First-principles data

| Formula | Symmetry | Case | Theory | Remark | Result | expt. |
|---|---|---|---|---|---|---|
| hexagonal BN (boron nitride) | P6_3/mmc, No. 194 | - | rVV10 | doubtful | cell length c 6.690 Å | a = 2.51, c = 6.69 Å (hexagonal, graphite type, 298 K) |
| tetragonal Fe2NiNO | I4mm, No. 107 | under biaxial strain of -0.8% in the (100) plane | PBE | - | cell length c 13.00 Å; ρ 6.562 g/cm³; mean distance to the closest neighbouring atom 1.930 Å; shortest center-to-vertex distance in the Fe coordination polyhedron 1.980 Å; first-shell Fe bond distance (max.) 2.094 Å; out-of-plane strain normal to (100) 0.735 % | - |
| cinnabar (mercury(II) sulfide) | P3_221, No. 154 | under biaxial strain of -1.5% in the (10-10) plane | PBE+D3(BJ) | - | cell length c 9.368 Å; ρ 8.250 g/cm³; mean distance to the closest neighbouring atom 2.411 Å; shortest center-to-vertex distance in the S coordination polyhedron 2.408 Å; first-shell S bond distance (max.) 2.414 Å; out-of-plane strain normal to (10-10) 1.340 % | unstrained HgS (α (cinnabar), P3121): density = 8.187 g/cm³; unstrained HgS (α, cinnabar, P3121): a = 4.149, c = 9.495 Å |
| hexagonal WSeS (tungsten sulfide selenide) | P-6m2, No. 187 | uniaxial strain ε = -1.5% along [11-20] | PBE+D3(BJ) | - | cell length c 25.00 Å; ρ 8.861 g/cm³; mean distance to the closest neighbouring atom 2.455 Å; shortest center-to-vertex distance in the S coordination polyhedron 2.405 Å; first-shell S bond distance (max.) 2.424 Å; average strain perpendicular to the loading direction 0.244 % | - |
| tetragonal InGa2P3 | I-4m2, No. 119 | uniaxial strain ε = -1.2% along [100] | r²SCAN | - | cell length c 16.99 Å; ρ 4.397 g/cm³; mean distance to the closest neighbouring atom 2.395 Å; shortest center-to-vertex distance in the P coordination polyhedron 2.366 Å; first-shell P bond distance (max.) 2.522 Å; average strain perpendicular to the loading direction 0.279 % | - |
| tetragonal Ti2CN | P4/mmm, No. 123 | uniaxial strain ε = +2% along [100] | PBEsol | - | cell length c 4.235 Å; ρ 5.214 g/cm³; mean distance to the closest neighbouring atom 2.117 Å; shortest center-to-vertex distance in the Ti coordination polyhedron 2.117 Å; first-shell Ti bond distance (max.) 2.140 Å; average strain perpendicular to the loading direction -0.410 % | - |
| rhombohedral CsGeCl3 | R3m | +0.75% uniaxial strain along [1-100] | PBE | - | cell length c 9.695 Å; ρ 3.070 g/cm³; mean distance to the closest neighbouring atom 2.702 Å; shortest center-to-vertex distance in the Cs coordination polyhedron 3.874 Å; first-shell Cs bond distance (max.) 3.986 Å; average strain perpendicular to the loading direction -0.216 % | unstrained CsGeCl3 (hexagonal): density = 3.15 g/cm³ (298 K) |
| NiSO | R3m | - | PBE+D3(BJ) | doubtful | cell length c 14.41 Å | - |
| trigonal BaAlSiH | P3m1, No. 156 | under biaxial strain of +2% in the (10-10) plane | PBEsol | - | cell length c 5.187 Å; ρ 3.818 g/cm³; mean distance to the closest neighbouring atom 2.148 Å; shortest center-to-vertex distance in the H coordination polyhedron 1.756 Å; first-shell H bond distance (max.) 1.756 Å; out-of-plane strain normal to (10-10) -1.024 % | - |